Calculated properties

[r²SCAN ΔSCF on r²SCAN+rVV10 geometries] pristine anatase TiO2(101), Cl atom (bonded to Mo; one of 2 alike) of intact adsorbed MoOCl4, coverage = 0.86/nm2 (remark: not checked against measurements; partly dissociated, with a bond stretched by over 18%; at best metastable, as a reacted form is lower; less sure, as electrons probably drifted into a level that the hole pulls down): Cl 2p3/2 XPS chemical shift referenced to the Cl atom bonded to Mo in the free MoOCl4 molecule = -1.83 eV, final-state effect on the Cl 2p3/2 core-electron binding energy shift from Cl bonded to Mo in gaseous MoOCl4 = -1.34 eV
[PBEsol ΔSCF on r²SCAN+rVV10 geometries] distorted cubic TaN(100) without adsorbates, Cl atom (in Cl2Ge; bonded to Ge, and to Ta of the surface; one of 2 alike) of reacted GeCl4 (split into Cl2Ge (on Ta) and 2 × Cl (on Ta)), coverage = 0.65/nm2 (remark: not checked against measurements; the thin slab distorts; the surface is metastable, as it has a lower form; the slab is probably too thin, so it may be 0.4 eV off; other products may be lower): Cl 2p3/2 binding energy shift relative to Cl bonded to Ge in gas-phase GeCl4 (work function of the adsorbate-free surface added) = -4.11 eV
[PBEsol ΔSCF on r²SCAN+rVV10 geometries] β-Si3N4(0001) termination carrying 6.0 NH2 + 6.0 NH per nm², Cl atom (in a molecule with no bond to the surface; bonded to Hf; one of 2 alike) of intact adsorbed HfCp2Cl2, coverage = 0.67/nm2 (remark: not checked against measurements): core-level Cl 2p3/2 binding-energy shift (relative to Cl bonded to Hf in gaseous HfCp2Cl2) = -1.10 eV
[r²SCAN ΔSCF on r²SCAN+rVV10 geometries] dehydrated amorphous SiO2 with strained, exposed Si sites and 1.4 free OH/nm², Cl atom (in Cl5Ta; bonded to Ta, and to Si of the surface) of reacted TaCl5 (inserted into a surface Si-O bond), coverage = 0.69/nm2 (remark: not checked against measurements; one small patch, and a learned potential made the glass; the surface is metastable, as it has a lower form; other products may be lower): ΔBE Cl 2p3/2 vs. gaseous TaCl5 reference averaged over 5 Cl atoms bonded to Ta = 0.17 eV, initial-state effect on the chlorine 2p3/2 binding-energy shift with respect to Cl bound to Ta in gas-phase TaCl5, an average over 5 such atoms = 0.51 eV, screening contribution to the Cl 2p3/2 CLS with respect to Cl bonded to Ta in TaCl5(g), averaged over 5 such reference atoms = -0.34 eV
[r²SCAN ΔSCF on r²SCAN+rVV10 geometries] TiN(111) with NH adsorbed at 100% of the lattice positions that the next N atoms would occupy, Cl atom (bonded to Al; accepting 2 H bonds from N; one of 3 alike) of intact adsorbed AlCl3, coverage = 1.08/nm2 (remark: not checked against measurements; an idealized termination; a bond of the surface opens): Cl 2p3/2 binding energy shift relative to Cl bonded to Al in gas-phase AlCl3 (work function of the adsorbate-free surface added) = -4.81 eV, Cl 2p3/2 BE shift, initial-state part (adsorbate-free surface WF added, reference: Cl bonded to Al in gas-phase AlCl3) = -2.98 eV, Cl 2p3/2 BE shift due to final-state effects, referenced to Cl bound to Al in AlCl3 vapor (WF of the adsorbate-free surface added to the BE) = -1.83 eV
[HSE06 ΔSCF on r²SCAN+rVV10 geometries] bare α-Al2O3(0001), Cl atom (in BCl2; bonded to B) of the adsorbed product of the step BCl3 → BCl2* + Cl*, coverage 0.73 per nm² (remark: not checked against measurements; the product may have lower forms): Cl 2p3/2 XPS chemical shift referenced to the Cl atom bonded to B in the free BCl3 molecule = -0.10 eV
[PBEsol ΔSCF on r²SCAN+rVV10 geometries] clean Si-Co-Si trilayer-terminated CoSi2(111), Cl atom (bonded to Si of the surface) of reacted WOCl4 (split into Cl2OW (on Co and Si), Cl (on Si) and Cl (on Co and Si)), coverage = 0.91/nm2 (remark: not checked against measurements; other products may be lower): Cl 2p3/2 binding energy shift relative to Cl bonded to W in gas-phase WOCl4 (work function of the adsorbate-free surface added) = -1.74 eV
[HSE06 ΔSCF on r²SCAN+rVV10 geometries] In2O3(111) (bixbyite, hydroxylated, bridging OH: 3.4 nm⁻²), Cl atom (bonded to In of the surface; accepting an H bond from O) of reacted HCl (split into Cl (on In) and H (on O)), coverage = 0.56/nm2 (remark: not checked against measurements; other products may be lower): Cl 2p3/2 XPS chemical shift referenced to the Cl atom bonded to H in the free HCl molecule = -4.56 eV
[r²SCAN ΔSCF on r²SCAN+rVV10 geometries] Ge(100)-(2×1), with one OH and one H on each dimer, and every OH on the same side of the row, Cl atom (in Cl5Si2; bonded to Si; one of 5 alike) of the adsorbed product of the step O-H* + Si2Cl6 → O-Si(SiCl3)Cl2* + HCl (SiCl3 = trichlorosilyl), coverage 0.78 per nm² (remark: not checked against measurements; the product may have lower forms): Cl 2p3/2 XPS chemical shift referenced to the Cl atom bonded to Si in the free Si2Cl6 molecule = -1.15 eV, initial-state term of ΔEB(Cl 2p3/2) relative to Cl attached to Si in Si2Cl6 gas = -0.20 eV, final-state effect on the Cl 2p3/2 core-electron binding energy shift from Cl bonded to Si in gaseous Si2Cl6 = -0.95 eV
[PBEsol ΔSCF on r²SCAN+rVV10 geometries] pristine rhodium (111) substrate, Cl atom (in Cl4W; bonded to W, and to Rh of the surface; one of 3 alike) of the adsorbed product of the step WCl5 → WCl4* + Cl*, coverage = 1.01/nm2 (remark: not checked against measurements; the product may have lower forms): Cl 2p3/2 binding energy shift relative to Cl bonded to H in gas-phase HCl (work function of the adsorbate-free surface added) = -3.36 eV
[PBEsol ΔSCF on r²SCAN+rVV10 geometries] bare monoclinic ZrO2(-111), Cl atom (in C2H6ClSi; bonded to Si, and to Zr of the surface) of reacted SiMe2Cl2 (split into C2H6ClSi (on O and Zr) and Cl (on Zr)), coverage 0.75 per nm² (remark: not checked against measurements; other products may be lower): core-level Cl 2p3/2 binding-energy shift (relative to Cl bonded to Si in gaseous SiMe2Cl2) = -0.80 eV
[r²SCAN ΔSCF on r²SCAN+rVV10 geometries] pristine copper (100) substrate, Cl atom (bonded to 4 Cu of the surface) of reacted Si2Cl6 (split into Cl5Si2 (on Cu) and Cl (on Cu)), coverage = 0.99/nm2 (remark: not checked against measurements; other products may be lower): Cl 2p3/2 binding energy shift relative to Cl bonded to Si in gas-phase Si2Cl6 (work function of the adsorbate-free surface added) = -3.19 eV, Cl 2p3/2 BE shift, initial-state part (adsorbate-free surface WF added, reference: Cl bonded to Si in gas-phase Si2Cl6) = -0.17 eV, Cl 2p3/2 BE shift due to final-state effects, referenced to Cl bound to Si in Si2Cl6 vapor (WF of the adsorbate-free surface added to the BE) = -3.02 eV